Calculated properties

At the r2SCAN level, orthorhombic Nb₅B₃ (space group Cmcm) shows a volumetric mass density of 7.90 g cm⁻³, an E_compound − E_competing phases of 35 meV per atom, a cohesive energy per atom of 6.98 eV/atom and a density of states at the Fermi level of 0.51 per eV per atom. According to r2SCAN+U, monoclinic CoCaTeO₅ (space group C2/c) has a volumetric mass density of 4.87 g cm⁻³ and an E_compound − E_competing phases of 15 meV per atom.